DFT results

DFT-LDA predicts that B4AsP3 in P-43m has a bulk modulus B of 170 GPa.
GGA-PBEsol predicts that Sc2NiO in R3m has a bulk modulus B of 131 GPa.
PET-OMAD-S (machine-learned potential) predicts that B2 PdCu in Pm-3m has a bulk modulus B of 168 GPa.
PET-OMat-S (machine-learned potential) predicts that Zn3Fe2 in P-3m1 has a bulk modulus B of 89 GPa.
EAM (force field) gives PdPt7 in Fm-3m a bulk modulus B of 285 GPa.
GGA-PBEsol gives NbTa2TiC4 in P4/mmm a bulk modulus B of 321 GPa.
GGA-PBEsol gives Ir2MoTa in Cmmm a bulk modulus B of 318 GPa.
GGA-PBEsol predicts that Cu3AlCo6W2 in I4mm has a bulk modulus B of 221 GPa.